Simulation summary

Compound & Space group & Method & Remark & Energy of mixing from TiTaRu4Al2 and TiNbRu4Al2 in the P4/mmm structure [meV/atom] \\
\hline
Ti2TaNbRu8Al4 & I4/mmm & SCAN & doubtful: it includes the strain energy of another functional's geometry & -0.015 \\